Simulation summary

r2SCAN predicts that NiMnLa2Ge4 (Amm2) has a bulk modulus of 85 GPa. r2SCAN gives AlNb5Sb2 (I4/mcm) (remark: metallic, and in good metals electrons carry most of the heat) a bulk over shear modulus of 1.82, a longitudinal sound speed of 5.98 km/s, a transverse sound speed of 3.37 km/s, a mean sound speed of 3.75 km/s, a Debye temperature of 423 K and a minimum lattice thermal conductivity of 1.0 W/(m K). r2SCAN+U predicts that NbCoO4 (C2/m) has an elastic constant (C44) of 56.6 GPa, an elastic constant (C55) of 66.6 GPa, an elastic constant (C66) of 55.2 GPa, an elastic constant (C15) of -6.3 GPa, an elastic constant (C25) of -8.6 GPa and an elastic constant (C35) of 11.6 GPa. r2SCAN gives Sc3AgS (Pnma) a states at the Fermi level of 0.58 per eV per atom. r2SCAN gives ZrScCa2As4 (P2/m) a field gradient Vzz (Sc) of -0.44 ×10²¹ V/m², a field gradient's asymmetry (Sc) of 0.89, a quadrupole coupling size (Sc) of 2.35 MHz, a highest NQR line (Sc) of 0.460 MHz, a field gradient Vzz (Zr) of 1.22 ×10²¹ V/m² and a field gradient's asymmetry (Zr) of 0.96. r2SCAN gives Al2Au6Mn (C2/m) a field gradient Vzz (Mn) of -1.61 ×10²¹ V/m², a field gradient's asymmetry (Mn) of 0.96, a quadrupole coupling size (Mn) of 12.8 MHz, a highest NQR line (Mn) of 3.42 MHz, a field gradient Vzz (Al) of 0.73 ×10²¹ V/m² and a field gradient's asymmetry (Al) of 0.81. r2SCAN+rVV10 predicts that HfInTe2 (P-3m1) has a shear modulus of 20.3 GPa, a Young's modulus of 51.8 GPa, a Poisson ratio of 0.27, a density of 7.75 g/cm³, a hydrostatic bulk modulus of 38.0 GPa and a universal anisotropy index of 0.44. r2SCAN gives FeMnCr (P3m1) an electrons per atom (filled shells, Cr 3d) of 5.2, a band centre from the Fermi level (filled shells, Cr 3d) of -2.49 eV, an electrons per atom (filled shells, Mn 3d) of 5.7, a band centre from the Fermi level (filled shells, Mn 3d) of -2.61 eV, an electrons per atom (filled shells, Fe 3d) of 6.7 and a band centre from the Fermi level (filled shells, Fe 3d) of -2.92 eV. r2SCAN predicts that strontium-intercalated graphite (SrC6) has a colour CIELAB (L*) of 84, a colour CIELAB (a*) of 1, a colour CIELAB (b*) of 10 and a colour CIELAB (C*) of 10. HSE06 predicts that Sr3Sb2 (P-3m1) has a calculated least direct gap of 1.32 eV, a calculated band gap with spin-orbit coupling of 0.94 eV and a calculated least direct gap with spin-orbit coupling of 1.28 eV. r2SCAN predicts that Pd3NiZrHf2As4 (Pm) has an elastic constant (C46) of 3.0 GPa. r2SCAN+rVV10 gives BiCaS2F (P4/nmm) a quadrupole coupling size (Bi) of 538 MHz, a highest NQR line (Bi) of 89.7 MHz, a field gradient Vzz (F) of 0.05 ×10²¹ V/m² and a field gradient's asymmetry (F) of 0.00.